Simulation summary

[DFT-PBEsol] ordered Ga0.25Al0.75N [#111], neutral Ga(Al) (site 1 of 2), -3% biaxial (001) strain, 32-atom supercell, elemental reference states: E_form = 1.85 eV
[DFT-PBEsol] Mg2PCl(11-20) surface [#156], t_film = 7.9 Å: calculated band-gap energy = 1.47 eV
[DFT-PBEsol] ZrPtGe(110) surface [#216], t_film = 4.3 Å: surface energy per unit area = 1.96 J/m²
[DFT (r2SCAN)] NbWS3Se [#156], neutral V(S) (site 2 of 3), 24 atoms per supercell (remark: doubtful): density of states within about 0.4 eV of the Fermi energy = 0.409 states/eV per atom
[DFT-PBEsol] CdNi2O4 [#227]: density of states within about 0.4 eV of the Fermi energy = 0.526 states/eV per atom, degree of spin polarisation around EF = 75.04 %, largest local magnetic moment (spin contribution) = 0.737 Bohr magnetons
[PET-MAD-S 1.6+D3(BJ) (machine-learned potential)] Cs2FI [#127]: E_form = -2.38 eV per atom
[DFT-PBE] Li2Zn [#8]: a-axis lattice constant = 4.898 Å, cell parameter along the b axis = 2.828 Å, unit-cell parameter c = 7.328 Å
[SevenNet-0 (machine-learned potential)] Cd3F2BrCl3 [#42] (remark: doubtful: the cell and its end members may not have kept one structure): enthalpy of mixing ΔH_mix from the I4/mmm end members Cd3F2Br4 and Cd3F2Cl4 = 0.006 meV per atom